[r2SCAN+DMFT at 600 K with a fixed double counting] SrDy₃Mn₄Si₄ (P4mm, tetragonal): relative resistivity variation (assumed scattering rate 1/τ → 0.1/τ) = 3 %, S²σ (paramagnetic, DMFT, T = 600 K) = 0.1 μW/(cm K²), paramagnetic DMFT electronic thermal conductivity at 600 K = 5.4 W/m·K